First-principles data

Calculations on the NbSb$_2$(20$\bar{1}$)/TiN(100) interface with r²SCAN+rVV10 yield a work of separation (WoS) of 1.23 J/m², a minimum atom–atom distance between film and substrate of 2.85 Å and a ΔΦ (NbSb$_2$ relative to TiN) of 1.96 eV. Calculations on Pd(001) on ζ-Fe2N-type Mo$_2$C(110) with r²SCAN+rVV10 yield an interfacial cleavage energy of 4.20 J/m², a W$_{ad}$ (capped at 2γ_metal) of 4.20 J/m², a contact angle of 0 degrees and an interface spacing of 1.46 Å. With r²SCAN+rVV10, we obtain for the CeO$_2$(111)/Si(111) interface a work of separation (WoS) of 3.10 J/m², a minimum atom–atom distance between film and substrate of 1.66 Å and an interface dipole of 0.106 eV. Calculations on the BaSe$_3$(100)/SiC(100) [F$\bar{4}$3m] interface, lattice match 2 with r²SCAN+rVV10 yield a minimum atom–atom distance between film and substrate of 1.93 Å.